Computed values

Task: estimate the HSE06 result for LiNbO3-type magnesium titanium trioxide(11-20) (R3c) (top layer O, then O and O, from the bulk band edges).
Answer: electron affinity 2.99 eV

Task: estimate the r²SCAN result for the (010) surface of Ca3WO6 (P21/c) (ending in O over O and CaO, from the bulk band edges).
Answer: electron affinity 2.97 eV

Task: estimate the r2SCAN+U result for the (11-20) surface plane of mcconnellite (copper(I) chromite) (top layer CuCrO<sub>2</sub>, then CuCrO<sub>2</sub>, from the bulk band edges).
Answer: electron affinity 2.62 eV

Task: estimate the HSE06 result for Y<sub>3</sub>Au<sub>3</sub>Sb<sub>4</sub>(100) (I-43d) (top layer half a layer of Y<sub>2</sub>Au<sub>2</sub>, then 2 Sb, from the bulk band edges).
Answer: electron affinity 3.75 eV

Task: estimate the HSE06 result for the (210) surface plane of galena (lead monosulfide) (top layer PbS, then PbS, from the bulk band edges).
Answer: electron affinity 3.66 eV
Experimentally, PbS (Fm-3m) has an electron affinity of 4.6 eV (300 K).

Q: What does r²SCAN give for anti-bixbyite trimagnesium diphosphide(110) (top layer Mg<sub>2</sub>P, then Mg<sub>2</sub>P<sub>2</sub>, from the bulk band edges)?
A: The electron affinity is 3.15 eV.

Task: estimate the HSE06 result for 2-manganese tetraphosphide(010) (top layer P, then P and Mn, from the bulk band edges).
Answer: electron affinity 4.24 eV

Q: What does HSE06 give for the (100) surface of TmVO4 (I41/amd) (ending in O over TmVO2, from the bulk band edges) (remark: 4f levels left out)?
A: The electron affinity is 4.33 eV.

Task: estimate the r²SCAN result for Cu<sub>2</sub>MnSiSe<sub>4</sub>(120) (Pmn2<sub>1</sub>) (top layer CuSe, then MnSe and Se, from the bulk band edges).
Answer: electron affinity 3.76 eV

Q: What does r²SCAN give for orthorhombic strontium zirconium trioxide(001) (Pnma) (top layer 2 O, then O, from the bulk band edges)?
A: The electron affinity is 1.98 eV.

Task: estimate the r²SCAN result for a (110) slab of CsYP2O7 (P21/c) (outermost layer O, subsurface CsO and Cs, from the bulk band edges).
Answer: electron affinity 0.72 eV

Task: estimate the r2SCAN+rVV10 result for K<sub>3</sub>Ta<sub>2</sub>S<sub>11</sub>(11-1) (C2/c) (top layer KS, then KS and S, from the bulk band edges).
Answer: electron affinity 2.88 eV

Q: What does HSE06 give for Mn<sub>2</sub>SnS<sub>4</sub>(201) (Cmmm) (top layer Mn<sub>2</sub>SnS<sub>4</sub>, then Mn<sub>2</sub>SnS<sub>4</sub>, from the bulk band edges)?
A: The electron affinity is 4.66 eV.

Q: What does r2SCAN+rVV10 give for the (02-21) surface plane of Te (tellurium) (R-3) (top layer Te, then Te, from the bulk band edges)?
A: The electron affinity is 4.44 eV.
As measured, Te (hexagonal, P3121) has an electron affinity of 4.44 eV.

Q: What does r²SCAN give for the (10-10) surface of Ge3(PO4)F3 (R3) (ending in half a plane of F over Ge (out of GeF), GeO (out of Ge2O) and O, from the bulk band edges)?
A: The electron affinity is 2.50 eV.

Q: What does HSE06 give for a (010)-oriented C10H15CaNO9P2 surface (P-1, no. 2) (outermost layer H, subsurface O, 3 H, H2O2, H, C2H and CaC4HO4, from the bulk band edges)?
A: The electron affinity is 2.86 eV.

Q: What does r²SCAN give for the (110) surface of zinc-blende MnSe (F-43m) (ending in MnSe over MnSe, from the bulk band edges)?
A: The electron affinity is 3.89 eV.

Q: What does r²SCAN give for the (210) surface plane of HfOS (hafnium oxysulfide) (P2<sub>1</sub>3) (top layer O, then OS, from the bulk band edges)?
A: The electron affinity is 3.57 eV.

Task: estimate the HSE06 result for scheelite-type CaZnF<sub>4</sub>(101) (top layer F, then Ca, from the bulk band edges).
Answer: electron affinity 0.79 eV

Q: What does HSE06 give for Nb<sub>2</sub>Ru<sub>3</sub>Ge<sub>2</sub>(10-11) (R3m) (top layer Ge, then Ru, Nb, Ru, Ge and Ru, from the bulk band edges)?
A: The electron affinity is 3.91 eV.

Task: estimate the HSE06 result for the (001) surface plane of NaYO<sub>2</sub> (sodium yttrium oxide) (C2/c) (top layer O, then NaY, from the bulk band edges).
Answer: electron affinity -0.42 eV

Q: What does HSE06 give for SnVO<sub>4</sub>(110) (Cmmm) (top layer O, then Sn, from the bulk band edges)?
A: The electron affinity is 5.95 eV.

Task: estimate the HSE06 result for NaLi<sub>3</sub>BaB<sub>6</sub>O<sub>12</sub>(0001) (R-3) (top layer Ba, then 3 O, from the bulk band edges).
Answer: electron affinity -1.35 eV

Task: estimate the r²SCAN result for low clinoenstatite magnesium metasilicate(110) (top layer 2 O, then 2 Mg, from the bulk band edges).
Answer: electron affinity 2.26 eV

Task: estimate the HSE06 result for Sr<sub>3</sub>As<sub>4</sub>(010) (Fdd2) (top layer SrAs, then SrAs<sub>2</sub>, from the bulk band edges).
Answer: electron affinity 2.60 eV

Task: estimate the r²SCAN result for LuYO<sub>3</sub>(110) (C2) (top layer O, then YO, O and Y<sub>2</sub>O, from the bulk band edges).
Answer: electron affinity 0.69 eV

Q: What does r²SCAN give for Ba<sub>7</sub>Sn(BO<sub>3</sub>)<sub>6</sub>(11-20) (R-3) (top layer half a layer of Ba<sub>2</sub>O<sub>2</sub>, then Ba, from the bulk band edges)?
A: The electron affinity is -0.53 eV.

Task: estimate the HSE06 result for the (100) surface of La3GaOS5 (Pnma) (ending in S over Ga, from the bulk band edges).
Answer: electron affinity 4.55 eV

Q: What does HSE06 give for half-Heusler DyNiBi(100) (top layer half a layer of Ni, then DyBi, from the bulk band edges) (remark: 4f levels left out)?
A: The electron affinity is 3.34 eV.

Q: What does HSE06 give for Ba<sub>3</sub>NF<sub>3</sub>(100) (P2<sub>1</sub>/m) (top layer F, then Ba, from the bulk band edges)?
A: The electron affinity is 0.45 eV.

Task: estimate the r2SCAN+U result for rhombohedral ferric fluoride(01-12) (top layer half a layer of F, then F and Fe, from the bulk band edges).
Answer: electron affinity 6.66 eV

Q: What does r2SCAN+rVV10 give for Sr<sub>3</sub>Si<sub>2</sub>As<sub>4</sub>(001) (C2/c) (top layer Si, then As, from the bulk band edges)?
A: The electron affinity is 3.07 eV.